Computed values

1. BiLi₆CsO₆ in R3̄m: r2SCAN + spin-orbit coupling electronic band gap at the r2SCAN+SOC level 2.33 eV